According to r2SCAN ΔSCF, a Zn atom (neighbours O at 1.97, 2.05 and 2.18 Å; H at 1.72 and 1.77 Å; nearest metal Zn at 2.69 Å; 1.7 Å from the defect) at an O vacancy holding two H (charge 0; as two H on metals; the missing O was bonded to 1 Ga and 3 Zn; nearest metals Zn at 1.7 Å, Zn at 1.9 Å, Zn at 2.5 Å, Ga at 3.1 Å and In at 3.4 Å) in InGaZnO4 in the amorphous state (remark: not checked against measurements; a learned potential made the glass) has a Zn 2p XPS binding energy shift vs. the mean over Zn atoms in the defect-free film of 0.11 eV.